Calculated properties

At the r²SCAN+D4 level, AlBNSb [Pmm2] (under 1.5 GPa) shows an average DOS within approximately ±0.2 eV of the Fermi level of 0.219 states/eV per atom.
According to DFT-PBEsol, NiSi2 [Fm-3m] (-0.8% biaxial strain in the (110) plane) has an average DOS within approximately ±0.2 eV of the Fermi level of 0.293 states/eV per atom, a mean magnitude of the group velocity on the Fermi surface of 6.551 10⁵ m/s, an energy difference ΔE with respect to the unstrained lattice of 1.260 meV per atom and a mean in-plane stress σ<sub>∥</sub> (positive = tensile) of -2.068 GPa.
At the PBE+D3(BJ) level, WReSe<sub>4</sub> [P-6m2] shows an average DOS within approximately ±0.2 eV of the Fermi level of 0.559 states/eV per atom.
According to DFT (LDA), WHfS2Se2 [P3m1] has an average DOS within approximately ±0.2 eV of the Fermi level of 0.168 states/eV per atom.
According to DFT (LDA), TlTiOSe [Pmm2] has an average DOS within approximately ±0.2 eV of the Fermi level of 0.635 states/eV per atom, a mean magnitude of the group velocity on the Fermi surface of 2.960 10⁵ m/s and a largest single-site spin moment (m<sub>max</sub>) of 0.001 μ_B.
At the DFT-PBEsol level, PtPdNi<sub>2</sub>Si<sub>4</sub> [Pm] (+1% (010) biaxial strain) shows an average DOS within approximately ±0.2 eV of the Fermi level of 0.332 states/eV per atom, an energy difference ΔE with respect to the unstrained lattice of 1.561 meV per atom and a mean in-plane stress σ<sub>∥</sub> (positive = tensile) of 2.005 GPa.
According to DFT-r2SCAN, Zr5CN4 [I4/m] has an average DOS within approximately ±0.2 eV of the Fermi level of 0.289 states/eV per atom.
According to DFT-r2SCAN, Cd<sub>2</sub>SeTe [P-6m2] (under 6 GPa) has an average DOS within approximately ±0.2 eV of the Fermi level of 0.103 states/eV per atom.
According to DFT-PBE, LaMnAu<sub>2</sub> [P4/mmm] (-1% (001) biaxial strain) has an average DOS within approximately ±0.2 eV of the Fermi level of 0.630 states/eV per atom, a mean magnitude of the group velocity on the Fermi surface of 4.567 10⁵ m/s, a DOS spin polarization near E<sub>F</sub> of -16.25 % and a largest single-site spin moment (m<sub>max</sub>) of 3.942 μ_B.
According to PBE+D3, rock-salt indium(II) telluride has an average DOS within approximately ±0.2 eV of the Fermi level of 0.480 states/eV per atom.
According to DFT-PBE, YSi2 [P6/mmm] has an average DOS within approximately ±0.2 eV of the Fermi level of 0.599 states/eV per atom and a mean magnitude of the group velocity on the Fermi surface of 6.781 10⁵ m/s.
At the DFT (LDA) level, Zr3VC4 [Pm-3m] (-1% biaxial strain in the (110) plane) shows an average DOS within approximately ±0.2 eV of the Fermi level of 0.329 states/eV per atom, an energy difference ΔE with respect to the unstrained lattice of 4.118 meV per atom and a mean in-plane stress σ<sub>∥</sub> (positive = tensile) of -5.818 GPa.
At the DFT-r2SCAN level, Ag6O2ClI [P4/mmm] (on the lattice of Na6O2ClI) (remark: doubtful) shows an average DOS within approximately ±0.2 eV of the Fermi level of 0.047 states/eV per atom.
At the DFT-PBE level, SrCd2Sb2 [P-3m1] shows an average DOS within approximately ±0.2 eV of the Fermi level of 0.029 states/eV per atom.
At the SCAN level, TlGaSeTe [P4mm] shows an average DOS within approximately ±0.2 eV of the Fermi level of 0.353 states/eV per atom and a mean magnitude of the group velocity on the Fermi surface of 7.217 10⁵ m/s.
At the r²SCAN+SOC level, Pt3NiGeSi3 [Pm] (at 7.5 GPa) shows an average DOS within approximately ±0.2 eV of the Fermi level of 0.250 states/eV per atom.